DFT results

GAM run on Cd4HgSe5 (I4/mmm) finished: mean atomic volume = 26.0 A^3/atom
EAM (force field) run on TaW7 (#123) finished: minimum optical phonon frequency ω_min at the Γ point (imaginary modes negative) = 125.2 cm-1
AM05 run on Ba2Sr2Zn (I4/mmm), +1.5% uniaxial strain along [100] finished: D(E) averaged from about 0.2 eV below to about 0.2 eV above E_F = 0.954 states/eV per atom, strain energy per atom = 0.386 meV per atom, axial stress under uniaxial loading (tensile positive) = 0.317 GPa
HSE06 run on CaFeF5 (Immm) finished: maximum site-projected spin moment = 4.345 μ_B
PBEsol run on Cd3ZnSeTe3 (P3m1) finished: E_onset (α = 10 μm⁻¹) = 2.184 eV, reflectance (589 nm) = 29.64 %, refractive index at 589 nm = 3.332, imaginary part of the refractive index at 589 nm = 0.419, refractive index at 193 nm = 1.420, imaginary part of the refractive index at 193 nm = 2.178
BEEF-vdW run on MgCdHg2Te4 (#119) finished: D(E) averaged from about 0.2 eV below to about 0.2 eV above E_F = 0.473 states/eV per atom
r²SCAN run on CdTeO4 (#31) finished: CBM effective mass = 0.29 mₑ
EAM (force field) run on Fe2Co2Pd3 (#160) finished: Hill shear modulus = 54.59 GPa, Young's modulus (Voigt–Reuss–Hill average) = 148.1 GPa, C11 = 272.3 GPa, C12 = 137.3 GPa, C13 = 113.1 GPa, C33 = 276.1 GPa
LDA (VWN) run on Y3ZrRh4 (#123) (remark: doubtful: the k-mesh, or the interpolation on it, may be too coarse) finished: D(E) averaged from about 0.2 eV below to about 0.2 eV above E_F = 0.523 states/eV per atom
rMS-RPBEl run on CuAu-ordered CuInS2 (#115), -1.6% biaxial strain in the (001) plane finished: E_onset (α = 10 μm⁻¹) = 1.757 eV, reflectance (589 nm) = 26.64 %, refractive index at 589 nm = 2.890, imaginary part of the refractive index at 589 nm = 0.790, refractive index at 193 nm = 1.960, imaginary part of the refractive index at 193 nm = 1.745 [lab value: unstrained CuInS2 (chalcopyrite, I-42d): refractive index = 2.6]
BEEF-vdW run on Zn4P6N12O (#217) finished: calculated electronic band gap = 2.98 eV
MGGAC run on MgTe (F-43m), at 3 GPa finished: hole eff. mass (directional harmonic avg.) = 0.531 mₑ
mBEEF run on TaTiMoPd (P4mm) finished: mean atomic volume = 15.8 A^3/atom
HSE06 run on In2AuSb (Amm2) finished: calculated electronic band gap = 0.00 eV
r²SCAN run on In2B2PAsSb2 (#38) finished: D(E) averaged from about 0.2 eV below to about 0.2 eV above E_F = 0.420 states/eV per atom
PET-OMat-S (machine-learned potential) run on Mn2Ru2PdPt5Ni6 (#42) finished: Hill shear modulus = 81.68 GPa, Young's modulus (Voigt–Reuss–Hill average) = 212.1 GPa, Poisson's ratio from the Hill-averaged bulk and shear moduli = 0.298, polycrystalline longitudinal elastic wave velocity v_l = 4.588 km s⁻¹, aggregate shear-wave velocity V_S = 2.459 km s⁻¹, Debye temperature from elastic constants = 344.1 K
HSE06 run on ordered HgS0.25Se0.75 (#12) finished: calculated electronic band gap = 0.00 eV
MS-B86bl run on B2 PbSe, at 2 GPa (remark: doubtful) finished: D(E) averaged from about 0.2 eV below to about 0.2 eV above E_F = 0.434 states/eV per atom
PBEsol run on MgMnSi (#129), +2.4% uniaxial strain along [001], other dimensions held finished: D(E) averaged from about 0.2 eV below to about 0.2 eV above E_F = 0.518 states/eV per atom, spin polarization near the Fermi level = -6.30 %, maximum site-projected spin moment = 1.879 μ_B, MAE (positive for easy axis) = 0.082 meV per atom, K_MCA (> 0 for an easy axis) = 0.845 MJ/m³, orbital part of the moment on the most strongly magnetic element = 0.024 μ_B
MACE-MPA-0 (machine-learned potential) run on Co3AgCu2 (P3m1) finished: Hill shear modulus = 61.48 GPa, Young's modulus (Voigt–Reuss–Hill average) = 161.3 GPa, C11 = 263.5 GPa, C12 = 119.5 GPa, C13 = 70.86 GPa, C33 = 245.3 GPa
revM06 run on C6H10O6 (#5), at 6 GPa finished: calculated electronic band gap = 7.75 eV
PBEsol run on LaZrSbO6 (#149) finished: CBM effective mass = 0.56 mₑ
r²SCAN run on PbSrPBr (#160), +1.5% uniaxial strain along [1-100] finished: hole eff. mass (directional harmonic avg.) = 0.838 mₑ
HSE06 run on Hf2TiMoN2 (#38) finished: mean atomic volume = 13.6 A^3/atom
rVV10 run on MnRe2O8 (#164), +1.5% biaxial strain in the (0001) plane (remark: not the ground state) finished: calculated electronic band gap = 1.25 eV
rev-vdW-DF2 run on HfW2O8 (#164) finished: mean atomic volume = 16.2 A^3/atom
r²SCAN run on Zr5S4 (#87), +0.75% biaxial strain in the (001) plane finished: out-of-plane strain normal to (001) = -0.587 %
HSE06 run on VMoN2 (#25) finished: D(E) averaged from about 0.2 eV below to about 0.2 eV above E_F = 0.351 states/eV per atom, mean Fermi speed = 5.438 10⁵ m/s
LAK run on TiBi2FeO6 (R-3), +3% biaxial strain in the (0001) plane finished: maximum site-projected spin moment = 3.702 μ_B
PET-OMat-S (machine-learned potential) run on FePdNi6 (P-6m2) finished: Hill shear modulus = 72.71 GPa, Young's modulus (Voigt–Reuss–Hill average) = 192.3 GPa, C11 = 291.5 GPa, C12 = 134.7 GPa, C13 = 112.7 GPa, C33 = 321.8 GPa
PBEsol run on LaLuCu2O6 (R32), at 8 GPa finished: mean atomic volume = 10.5 A^3/atom
r²SCAN run on Tl2VCl5Br (#107) finished: ΔH_f = -1.31 eV per atom